Simulation summary

Within PBEsol, Zr$_3$Pt$_3$ZnGa$_2$ (space group #38) (remark: doubtful: the cell and its end members may not have kept one structure) is found to have a mixing energy relative to ZrPtGa and ZrPtZn in the P-62m structure of -4.835 meV/atom.

ordered MoSe$_{0.5}$S$_{0.25}$Te$_{1.25}$ (space group #8) was studied in r²SCAN+rVV10, where its mean atomic volume equals 23.5 Å³ per atom.

In3Se2S (space group C2/m) was studied in HSE06+D3(BJ), where its calculated largest spacing between adjacent energy levels near the Fermi level equals 1.819 eV and its calculated occupied-unoccupied gap equals 1.819 eV.

BeS (space group #136) was studied in HSE06+BSE, where its reflectance (589 nm) equals 16.06 % and its optical constant n at 589 nm equals 2.338.

A substitutional silicon impurity at the gallium site (site 3 of 4) in ordered GaSe$_{0.25}$S$_{0.75}$ (space group #187) (1 in 32) was studied in PET-OMat-S+D3(BJ) (machine-learned potential), where its substitutional energy equals 1.01 eV.

A neutral gold-on-magnesium antisite (7-fold site) in Mg$_4$NiAu$_2$ (space group #166) (28-atom cell) was studied in r2SCAN, where its D(E) averaged from about 0.4 eV below to about 0.4 eV above E$_F$ equals 0.343 states/eV per atom.

Within HSE06, a substitutional arsenic impurity at the selenium site (next to 1 Cu) in SrYCuSe$_3$ (space group #11) (1 in 12) is found to have a calculated largest spacing between adjacent energy levels near the Fermi level of 1.358 eV and a calculated occupied-unoccupied gap of 0.000 eV.

Within PBEsol, V$_3$Ir(110) (space group #225) (6.3 Å film) is found to have an electron work function of 4.77 eV.

Within rVV10, CaGe2P2 (space group R-3m) (remark: without LO-TO splitting) is found to have a highest optical phonon frequency at Γ of 308 cm^-1.

A neutral rubidium monovacancy in ordered Rb$_{0.4}$Na$_{0.6}$Br (space group #12) (30-atom cell) was studied in r2SCAN, where its net spin magnetic moment per cell equals 1 μB and its largest atomic spin magnetic moment equals 0.115 μB.

A neutral hydrogen interstitial defect in Ca$_2$Pt$_3$Zn (space group #166) (24-atom cell, from the pure elements) was studied in PBEsol, where its E$_{form}$ equals 0.05 eV.

Within r2SCAN, the (101) surface of LiBiF4 (space group I41/a) (4.8 Å film) is found to have a calculated bandgap energy of 5.75 eV.

Within PBEsol, a substitutional indium impurity at the germanium site in eulytite-type Bi$_4$Ge$_3$O$_{12}$ (1 in 6) is found to have a net spin magnetic moment per cell of 1 μB and a largest atomic spin magnetic moment of 0.060 μB.

Ru$_3$RhAl$_4$ (space group #139) was studied in PET-OMAD-S (machine-learned potential), where its minimum optical phonon frequency ω$_{min}$ at the Γ point (imaginary modes negative) equals 146.3 cm^-1.

Ti$_3$Pt$_2$NiSi$_3$ (space group #156) was studied in PET-OMat-S (machine-learned potential), where its bulk elastic modulus equals 158 GPa.

VW$_3$N$_4$(100) (space group #44) (4.2 Å film) was studied in PBEsol+DMFT, where its calculated bandgap energy equals 0.00 eV.